First-principles data

| Crystal | Symmetry | Case | Method | Remark | Result | lab value |
|---|---|---|---|---|---|---|
| B2 CoFe | Pm-3m | - | revPBE | - | density of electronic states g(E) within roughly 0.2 eV on either side of the Fermi level 0.693 states/eV per atom; mean magnitude of the group velocity on the Fermi surface 3.998 10⁵ m/s; spin polarization near the Fermi level -56.51 %; largest on-site spin moment 2.797 μ_B | ordered moment 3 μB (B2, for Fe, ordered alloy, approximate value, polarised neutron diffraction) |
| Si5C4Ge | Imm2 | (001) biaxial strain, ε = -0.75% | r²SCAN | - | density of electronic states g(E) within roughly 0.2 eV on either side of the Fermi level 0.078 states/eV per atom; strain energy Es 1.575 meV atom⁻¹; average in-plane stress (tensile positive) -2.661 GPa | - |
| CoAgCu2 | R-3m | - | rSCAN | - | density of electronic states g(E) within roughly 0.2 eV on either side of the Fermi level 0.500 states/eV per atom; mean magnitude of the group velocity on the Fermi surface 5.254 10⁵ m/s; spin polarization near the Fermi level -47.47 %; largest on-site spin moment 1.917 μ_B | - |
| Pt3Zn3Sn2 | Pmm2 | (010) biaxial strain, ε = +2% | GGA-PBEsol | - | density of electronic states g(E) within roughly 0.2 eV on either side of the Fermi level 0.365 states/eV per atom; average in-plane stress (tensile positive) 3.107 GPa | - |
| hexagonal close-packed Rh | - | uniaxial [11-20] strain of +1.6% | GGA-PBE | - | density of electronic states g(E) within roughly 0.2 eV on either side of the Fermi level 1.765 states/eV per atom; strain energy Es 3.303 meV atom⁻¹; uniaxial normal stress (compression negative) 4.864 GPa | - |
| La2ScTa | Pmm2 | lattice fixed to that of La2ScV | PBE+rVV10L | - | density of electronic states g(E) within roughly 0.2 eV on either side of the Fermi level 1.447 states/eV per atom; mean magnitude of the group velocity on the Fermi surface 2.308 10⁵ m/s | - |
| AuCuSn2 | P-3m1 | +1.6% biaxial strain in (0001), no Poisson relaxation | GGA-PBE | - | density of electronic states g(E) within roughly 0.2 eV on either side of the Fermi level 0.351 states/eV per atom; mean magnitude of the group velocity on the Fermi surface 10.85 10⁵ m/s; strain energy Es 5.206 meV atom⁻¹; average in-plane stress (tensile positive) 2.448 GPa | - |
| HgPbTe2 | P4/mmm | - | vdW-DF2 | - | density of electronic states g(E) within roughly 0.2 eV on either side of the Fermi level 0.450 states/eV per atom; mean magnitude of the group velocity on the Fermi surface 3.778 10⁵ m/s; G_Hill 13.02 GPa; Young's modulus (Voigt–Reuss–Hill average) 34.07 GPa; stiffness matrix element C11 48.26 GPa; stiffness matrix element C12 25.76 GPa | - |
| Ti2ZrC3 | P-3m1 | - | GGA-PBE | - | density of electronic states g(E) within roughly 0.2 eV on either side of the Fermi level 0.153 states/eV per atom | - |
| NbS2 | - | two-dimensional crystal | GGA-PBEsol | - | density of electronic states g(E) within roughly 0.2 eV on either side of the Fermi level 0.609 states/eV per atom | - |
| AlBNSb | P-6m2 | - | MS2 | doubtful | density of electronic states g(E) within roughly 0.2 eV on either side of the Fermi level 0.067 states/eV per atom | - |
| VWSSe3 | P3m1 | (0001) biaxial strain, ε = +3% | GGA-PBE | - | density of electronic states g(E) within roughly 0.2 eV on either side of the Fermi level 0.173 states/eV per atom; spin polarization near the Fermi level -52.43 %; largest on-site spin moment 1.170 μ_B | - |
| SnSTe | P6_3mc | lattice fixed to that of WSTe | r²SCAN | - | density of electronic states g(E) within roughly 0.2 eV on either side of the Fermi level 0.548 states/eV per atom | - |
| WTiO4 | Cmmm | applied [100]–[001] shear of +3.6% | r²SCAN | - | density of electronic states g(E) within roughly 0.2 eV on either side of the Fermi level 0.609 states/eV per atom | - |
| CaF2-type CoSi2 | - | uniaxial [111] strain of +3% | GGA-PBE | - | density of electronic states g(E) within roughly 0.2 eV on either side of the Fermi level 0.364 states/eV per atom; mean magnitude of the group velocity on the Fermi surface 7.045 10⁵ m/s; strain energy Es 7.030 meV atom⁻¹; uniaxial normal stress (compression negative) 5.825 GPa | - |
| Ni3Ag3Sn2 | Pm | - | revPBE | - | density of electronic states g(E) within roughly 0.2 eV on either side of the Fermi level 0.473 states/eV per atom | - |